{"compound": "InGaAs (In fraction 0.5)–InAlAs (In fraction 0.5625) heterointerface, (001) orientation, at the in-plane lattice constant of InP", "method": "HSE06 with spin–orbit coupling", "conduction band discontinuity ΔEc (positive if higher in In0.5625Al0.4375As) [eV]": 0.408, "valence band discontinuity ΔEv (positive if higher in In0.5Ga0.5As) [eV]": 0.233, "computed Eg(In0.5Ga0.5As) [eV]": 0.652, "computed Eg(In0.5625Al0.4375As) [eV]": 1.293}
{"compound": "GaAs0.0625Sb0.9375/Al0.1875Ga0.8125As0.25Sb0.75 on GaAs0.125Sb0.875(001)", "method": "HSE06 with spin–orbit coupling", "conduction band discontinuity ΔEc (positive if higher in Al0.1875Ga0.8125As0.25Sb0.75) [eV]": -0.072, "valence band discontinuity ΔEv (positive if higher in GaAs0.0625Sb0.9375) [eV]": 0.170, "computed Eg(GaAs0.0625Sb0.9375) [eV]": 0.583, "computed Eg(Al0.1875Ga0.8125As0.25Sb0.75) [eV]": 0.680}
{"compound": "β-(Al0.125Ga0.875)2O3–β-Al0.75In0.25GaO3 heterointerface, (001) orientation, at the in-plane lattice constant of β-Al0.75In0.25GaO3", "method": "a dielectric-dependent hybrid with spin–orbit coupling", "conduction band discontinuity ΔEc (positive if higher in β-Al0.75In0.25GaO3) [eV]": 0.255, "computed Eg(β-(Al0.125Ga0.875)2O3) [eV]": 5.229, "computed Eg(β-Al0.75In0.25GaO3) [eV]": 5.496}
{"compound": "InAlP (In fraction 0.875)–In0.0625Ga0.9375P0.25Sb0.75 heterointerface, (001) orientation, at the in-plane lattice constant of InP", "method": "HSE06 with spin–orbit coupling", "conduction band discontinuity ΔEc (positive if higher in In0.0625Ga0.9375P0.25Sb0.75) [eV]": 0.213, "valence band discontinuity ΔEv (positive if higher in In0.875Al0.125P) [eV]": -1.027, "computed Eg(In0.875Al0.125P) [eV]": 1.573, "computed Eg(In0.0625Ga0.9375P0.25Sb0.75) [eV]": 0.758}
{"compound": "AlAs0.0625P0.9375/GaAs0.125P0.875 on AlP(001)", "method": "HSE06 with spin–orbit coupling", "conduction band discontinuity ΔEc (positive if higher in GaAs0.125P0.875) [eV]": 0.600, "valence band discontinuity ΔEv (positive if higher in AlAs0.0625P0.9375) [eV]": -0.638, "computed Eg(AlAs0.0625P0.9375) [eV]": 2.185, "computed Eg(GaAs0.125P0.875) [eV]": 2.147}
{"compound": "β-Al0.25In0.25Ga1.5O3–β-Ga2O3 heterointerface, (−201) orientation, at the in-plane lattice constant of β-Al0.25In0.25Ga1.5O3", "method": "a dielectric-dependent hybrid with spin–orbit coupling", "conduction band discontinuity ΔEc (positive if higher in β-Ga2O3) [eV]": -0.134, "computed Eg(β-Al0.25In0.25Ga1.5O3) [eV]": 4.949, "computed Eg(β-Ga2O3) [eV]": 4.891}
{"compound": "AlGaSb (Al fraction 0.625)–aluminum antimonide heterointerface, (110) orientation, at the in-plane lattice constant of AlSb", "method": "HSE06 with spin–orbit coupling", "conduction band discontinuity ΔEc (positive if higher in AlSb) [eV]": 0.092, "valence band discontinuity ΔEv (positive if higher in Al0.625Ga0.375Sb) [eV]": 0.189, "computed Eg(Al0.625Ga0.375Sb) [eV]": 1.262, "computed Eg(AlSb) [eV]": 1.543}
{"compound": "calcium zirconate–PbHf0.25Sn0.75O3 heterointerface, (001) orientation, at the in-plane lattice constant of La0.5Bi0.5ScO3", "method": "a dielectric-dependent hybrid with spin–orbit coupling", "remark": "this method failed a lab check: barrier for electrons", "conduction band discontinuity ΔEc (positive if higher in PbHf0.25Sn0.75O3) [eV]": -1.850}
{"compound": "Ge/Si0.1875Ge0.8125 on Si0.1875Ge0.8125(001)", "method": "HSE06 with spin–orbit coupling", "conduction band discontinuity ΔEc (positive if higher in Si0.1875Ge0.8125) [eV]": 0.023, "valence band discontinuity ΔEv (positive if higher in Ge) [eV]": 0.193, "computed Eg(Ge) [eV]": 0.710, "computed Eg(Si0.1875Ge0.8125) [eV]": 0.926}
{"compound": "GaPSb (Sb fraction 0.0625)–GaPSb (Sb fraction 0.1875) heterointerface, (001) orientation, at the in-plane lattice constant of GaP", "method": "HSE06 with spin–orbit coupling", "conduction band discontinuity ΔEc (positive if higher in GaP0.8125Sb0.1875) [eV]": -0.086, "valence band discontinuity ΔEv (positive if higher in GaP0.9375Sb0.0625) [eV]": -0.366, "computed Eg(GaP0.9375Sb0.0625) [eV]": 1.892, "computed Eg(GaP0.8125Sb0.1875) [eV]": 1.440}
{"compound": "AlAsP (P fraction 0.1875)–SiGe (Ge fraction 0.96875) heterointerface, (110) orientation, at the in-plane lattice constant of Ge", "method": "HSE06 with spin–orbit coupling", "remark": "this method failed a lab check: barrier for electrons", "conduction band discontinuity ΔEc (positive if higher in Si0.03125Ge0.96875) [eV]": 0.065}
{"compound": "InAsP (P fraction 0.375)–InGaAs (In fraction 0.5) heterointerface, (001) orientation, at the in-plane lattice constant of InP", "method": "HSE06 with spin–orbit coupling", "conduction band discontinuity ΔEc (positive if higher in In0.5Ga0.5As) [eV]": 0.004, "valence band discontinuity ΔEv (positive if higher in InAs0.625P0.375) [eV]": -0.049, "computed Eg(InAs0.625P0.375) [eV]": 0.697, "computed Eg(In0.5Ga0.5As) [eV]": 0.652}
{"compound": "HgZnTe (Hg fraction 0.0625)–ZnCdSe (Zn fraction 0.1875) heterointerface, (001) orientation, at the in-plane lattice constant of InP", "method": "HSE06 with spin–orbit coupling", "conduction band discontinuity ΔEc (positive if higher in Zn0.1875Cd0.8125Se) [eV]": -1.330, "valence band discontinuity ΔEv (positive if higher in Hg0.0625Zn0.9375Te) [eV]": 0.977, "computed Eg(Hg0.0625Zn0.9375Te) [eV]": 1.811, "computed Eg(Zn0.1875Cd0.8125Se) [eV]": 1.458}
{"compound": "CdSSe (Se fraction 0.625)–aluminum antimonide heterointerface, (110) orientation, at the in-plane lattice constant of InAs", "method": "HSE06 with spin–orbit coupling", "remark": "this method failed a lab check: barrier for electrons", "conduction band discontinuity ΔEc (positive if higher in AlSb) [eV]": 1.235}
{"compound": "gallium arsenide–In0.0625Ga0.9375As0.8125P0.1875 heterointerface, (001) orientation, at the in-plane lattice constant of GaAs", "method": "HSE06 with spin–orbit coupling", "conduction band discontinuity ΔEc (positive if higher in In0.0625Ga0.9375As0.8125P0.1875) [eV]": 0.023, "valence band discontinuity ΔEv (positive if higher in GaAs) [eV]": 0.066, "computed Eg(GaAs) [eV]": 1.304, "computed Eg(In0.0625Ga0.9375As0.8125P0.1875) [eV]": 1.393}
{"compound": "indium phosphide–InAlAs (In fraction 0.5) heterointerface, (001) orientation, at the in-plane lattice constant of In0.5Al0.5As", "method": "HSE06 with spin–orbit coupling", "conduction band discontinuity ΔEc (positive if higher in In0.5Al0.5As) [eV]": 0.222, "valence band discontinuity ΔEv (positive if higher in InP) [eV]": -0.167, "computed Eg(InP) [eV]": 1.389, "computed Eg(In0.5Al0.5As) [eV]": 1.444}